Simulation summary

[r2SCAN with HSE06 band edges] Ge(001) with an Er5Si3 overlayer (remark: 4f levels left out): Φ_Bn = 0.264 eV, Φ_Bp = 0.389 eV
[r2SCAN+rVV10 with HSE06 band edges] Pm-3m ScF3(110) covered by P-3m1 PtTe2(0001) (remark: this method failed a lab check: a barrier's change between two metals on one substrate): Φ_Bn = 0.805 eV, Φ_Bp = 7.99 eV
[r2SCAN with HSE06 band edges] Ge(111) with a GdSi2 overlayer (remark: 4f levels left out): Φ_Bn = 0.435 eV, Φ_Bp = 0.218 eV
[r2SCAN+rVV10 with HSE06 band edges] P-4m2 InGaAs2(100) [zincblende (110)] covered by R-3m PdCoO2(0001), fit 4 (remark: this method failed a lab check: a barrier's change between two metals on one substrate): Φ_Bn = 0.0230 eV, Φ_Bp = 0.536 eV